Calculated properties

compound, symmetry, system, method, remark, result
Ni2Si, Pnma, "Li in solid solution, rich limits set by the pure elements or spontaneous vacancies, ignoring other compounds", RPBE on r2SCAN geometries, the same calculation in r2SCAN missed its lab check, "equilibrium activation energy for diffusion by the Ni vacancy mechanism, relative to its most stable site (Ni-rich limit) 3.34 eV; equilibrium activation energy Q for diffusion via Ni vacancies in the Si-rich limit, measured from its lowest-energy site 1.47 eV"
NiAl, Pm-3m, "K in solid solution, rich limits set by the pure elements or spontaneous vacancies, ignoring other compounds", optB86b-vdW on r2SCAN geometries, the same calculation in r2SCAN missed its lab check; may not be converged with the cell's size; this route is in doubt, "equilibrium activation energy for diffusion by the Ni vacancy mechanism, relative to its most stable site (Ni-rich limit) 5.38 eV; equilibrium activation energy Q for diffusion via Ni vacancies in the Al-rich limit, measured from its lowest-energy site 2.31 eV"